Computed values

Task: estimate the DFT (r2SCAN) result for the (170) face of LaIrIn$_2$ intermetallic (Cmcm).
Answer: E$_{vac}$ − E$_F$ 3.4 eV

Q: What does DFT (r2SCAN) give for the (111) surface of Ho2Pt2Cd3 (Cmmm)?
A: The E$_{vac}$ − E$_F$ is 3.8 eV.

Task: estimate the r2SCAN, with independent particles result for Sc$_4$CoAl intermetallic (F-43m).
Answer: extinction coefficient k of the film at 365 nm 2.64 and n (film, λ = 365 nm) 1.85

Q: What does DFT (r2SCAN) give for Lu$_2$O$_2$(O$_2$) (C2/m)?
A: The calculated density is 9.47 g/cm3, the formation energy with respect to competing phases is 25 meV/atom and the crystal binding energy relative to isolated atoms is 6.53 eV per atom.

Task: estimate the DFT (r2SCAN) result for Pb$_4$TiO$_6$ (lead titanium oxide) (Cc).
Answer: K$_0$ 33 GPa

Task: estimate the r2SCAN+rVV10 result for In$_3$Te$_2$Se$_2$ (C2/m) (wavelength: 633, thickness: 10).
Answer: colour coordinate b* -11, chroma in the L*a*b* color space 11, solar absorptance of a flat surface 61 %, T$_{vis}$ (daylight, 10 nm thick film) 47 %, width of the hyperbolic energy window 0.03 eV and polarization contrast in reflectance at 633 nm 5 points

Q: What does DFT (r2SCAN) give for La2Cu2In (P4/mbm)?
A: The calculated density is 7.11 g/cm3, the formation energy with respect to competing phases is 2 meV/atom, the crystal binding energy relative to isolated atoms is 3.98 eV per atom and the density of states at the Fermi level is 0.69 per eV per atom.

Q: What does DFT (r2SCAN) give for D024 TiPt$_3$?
A: The width of the hyperbolic energy window is 0.00 eV, the chroma in the L*a*b* color space is 5, the lightness L* is 82, the a* value is 1, the colour coordinate b* is -5 and the plasma energy (minimum over polarisation directions) is 1.51 eV.

Task: estimate the hybrid DFT (HSE06) result for Zr3O3N2 (Cmcm).
Answer: theoretical E$_g$ (direct) 4.49 eV and theoretical E$_g$^SOC 4.49 eV

Task: estimate the DFT (r2SCAN) result for Sc$_4$GeS$_3$ (Cmmm).
Answer: magnetic moment per atom 0.0 μ_B/atom

Q: What does DFT (r2SCAN) give for Sr3Ni4Cu2P6 (Immm)?
A: The K$_0$ is 85 GPa.

Task: estimate the DFT (r2SCAN) result for Zn$_3$In$_2$Te$_6$ (zinc indium telluride) (R3).
Answer: highest principal lattice thermal conductivity (LTC) at room temperature from an r2SCAN phonon BTE calculation 3.07 W/(m·K)

Task: estimate the DFT (r2SCAN) result for the (010) face of Ca$_2$ZnSi$_3$ (calcium zinc silicide) (Fmmm).
Answer: surface energy γ 1.1 J/m^2

Task: estimate the Meep, on r2SCAN with the gap of VASP's r2SCAN result for Ca$_2$SnIrO$_6$ (calcium tin iridium oxide) (P2$_1$/c) (gap: own, wavelength: 248, period: 100, width: 30, height: 150).
Answer: wire grid polarizer contrast ratio at 248 nm 15.5 dB and TM transmittance of the wire-grid polarizer at 248 nm 59 %

Task: estimate the PBEsol, harmonic result for YRh$_5$ intermetallic (P6/mmm).
Answer: lowest Γ-point optical phonon frequency (PBEsol, negative if imaginary) -51 1/cm, highest zone-centre vibrational frequency in PBEsol neglecting LO–TO splitting 283 1/cm, PBEsol frequency of the softest cell-doubling mode (negative values denote imaginary modes) -79 1/cm, PBEsol minimum phonon frequency ω$_{min}$ (negative if imaginary, otherwise set to 0) -79 1/cm and ω$_{max}$ (PBEsol phonons) 307 1/cm

Task: estimate the DFT (r2SCAN) result for Sc$_3$GeSe$_2$ (Immm).
Answer: λ⟨ω²⟩ (r2SCAN, with any SOC correction) 126 meV² and ω$_{log}$ 21.8 meV